formula & functional & remark & sample-to-sample standard deviation of the transition level ε(+1/-1) between the lowest-energy sites of the respective charge states, with only the hydride counted at q = -1 [eV] \\
\hline
H interstitial defect in a low-density amorphous InGaZnO$_{4}$ network (5.53 g cm⁻³) & HSE06 & a learned potential made the glass; not checked against measurements; the RPA puts such levels lower in energy & 0.10 \\